Na11Ni5O16 in Cm was studied in r2SCAN+U, where its net magnetic moment μ equals 0.0 μ_B/atom.
Within r2SCAN, TiAl$_2$ in #123 is found to have a net magnetic moment μ of 0.0 μ_B/atom.
Within r2SCAN+U, Be$_3$MnO$_4$ in #4 is found to have a formation energy per atom of -2.7 eV atom⁻¹.
Within HSE06, MgTeS$_3$O$_{12}$ in #146 is found to have a calculated smallest direct gap of 4.99 eV.
Within r2SCAN+rVV10, CaBe$_4$CN$_2$ in #123 is found to have a cell volume per atom of 8 Å³/atom.
MgZn$_2$P$_2$ in #137 was studied in LAK, where its formation energy per atom equals -0.5 eV atom⁻¹.
Within r2SCAN+U+rVV10, CaTi$_2$O$_4$ in #63 is found to have a calculated bandgap energy of 1.2 eV.
lutetium tellurate in #150 was studied in r2SCAN, where its cell volume per atom equals 13 Å³/atom.
Within r2SCAN+U, NiCo$_2$TeO$_6$ in #146 is found to have a formation energy per atom of -1.3 eV atom⁻¹.
NaLiGaSb in #216 was studied in HSE06, where its calculated smallest direct gap equals 0.69 eV and its ρ equals 4.17 g/cm3.
K$_3$LuI$_6$ in #5 was studied in HSE06, where its calculated smallest direct gap equals 4.69 eV.
K$_2$Co$_4$As$_2$Cl in #65 (double counting: following, kelvin: 600) was studied in PBEsol+DMFT at 600 K, paramagnetic, where its calculated paramagnetic-phase band gap from dynamical mean-field theory equals 0.0 eV, its m*/m$_{band}$ (DMFT) equals 2.0, its DMFT electronic specific heat coefficient per formula unit equals 78.0 mJ/(mol K²), its largest long-lived local moment along one axis in paramagnetic DMFT equals 0.6 μB and its largest equal-time local moment ⟨m_z²⟩^(1/2) from dynamical mean-field theory (DMFT) equals 1.55 μB.
Within PBE, Cs5GdS4 in P-42c is found to have a cell volume per atom of 45 Å³/atom.
Within r2SCAN+rVV10, BaAu2Se2 in Pnma is found to have a net magnetic moment μ of 0.0 μ_B/atom.
Within r2SCAN+rVV10, Na$_2$Ca$_4$Te$_2$Se$_3$ in #164 is found to have a formation energy per atom of -1.8 eV atom⁻¹.
CaEu$_2$WO$_6$ in #12 was studied in r2SCAN, where its formation energy per atom equals -3.0 eV atom⁻¹.